Simulation summary

| formula | symmetry | case | theory | remark | electron affinity [eV] | lab value |
|---|---|---|---|---|---|---|
| 3C-AlN | - | (110) face, 6.2 Å thick layer | HSE06@PBE | - | 2.92 | AlN (P63mc): electron affinity = 1.9 eV |
| zinc-blende CdTe | F-43m | (110) surface, 4.5 Å film | HSE06 | - | 2.99 | CdTe (cubic, F-43m): electron affinity = 4.28 eV |
| ZrO2 | Pca21 | (100) surface, 5.2 Å film | LDA | - | 4.00 | ZrO2 (phase not stated): electron affinity = 2.07 eV |
| Na2CdSnTe4 | I-42m | (100) face, 4.1 Å thick layer | LDA | - | 4.29 | - |
| PbZnTe2 | P6_3mc | 2D sheet, 1 ML | LDA | doubtful | 4.13 | - |
| Pb2SeTe | C2/m | (100) surface, 21.7 Å film | PBEsol | - | 3.66 | - |
| Ge3Si | P63mc | (10-10) surface, 3.4 Å film, hydrogen-capped | HSE06@PBE | - | 2.76 | - |
| MgZnO2 | R3m | (11-20) face, 6.5 Å thick layer | PBEsol | - | 3.57 | - |
| 3C-SiC | F-43m | (110) face, 12.4 Å film with H-terminated surfaces | HSE06 | - | 2.95 | - |
| zinc-blende TiC | - | (110) face, 11.7 Å thick layer | HSE06 | - | 3.09 | - |
| SrZrO3 | Pnma | (100) face, 11.6 Å thick layer | optB88-vdW | - | 2.29 | - |
| MgHgS2 | R3m | (11-20) face, 8.3 Å thick layer | PW91 | - | 4.46 | - |
| Si2Ge2H | - | sheet, with Cl for the outermost H | LDA | - | 5.56 | - |
| YNbO4 | P2/c | (001) face, 5.3 Å thick layer | r2SCAN | - | 2.97 | - |
| BaNa2S2 | P-3m1 | (11-20) surface, 11.4 Å film | HSE06@PBE | - | 1.78 | - |
| In2PAs | I-42d | (110) face, 6.3 Å thick layer | LDA | - | 4.70 | - |